## cubic aluminium (Al) (space group Fm-3m, #225), substitutional Rh on the Al site at the 1/2⟨110⟩ 60° dislocation, 1/2⟨110⟩(111) slip system, dislocation line along ⟨110⟩, one defect every 8.5 Å along the dislocation
DFT (PBEsol) results
dNN(Rh) in the bulk: 2.77 angstrom
Löwdin charge of Rh in the bulk: 0.32 e

## an extra Rh atom in amorphous Y2Si2O7, charge +3, mean over cells' lowest sites
r2SCAN meta-GGA results
remark: this method missed its lab check; a learned potential made the glass
NN distance around Rh: 1.98 angstrom

## interstitial Rh in amorphous HfAl2O5, q = -1, ensemble mean over amorphous models, lowest-energy site in each
r2SCAN meta-GGA results
remark: this method missed its lab check; a learned potential made the glass
NN distance around Rh: 2.08 angstrom